First-principles data

According to r2SCAN+U+rVV10, WCsBr6 [#160] has a bulk modulus of 11 GPa.
At the r2SCAN+rVV10 level, anti-Ruddlesden-Popper Sr4Sb2O [#139] shows a gap slope with pressure of -35.0 meV/GPa, a calculated gap slope with log volume of 1.63 eV, a calculated least direct gap slope with log volume of 1.61 eV and a hydrostatic bulk modulus of 46.7 GPa.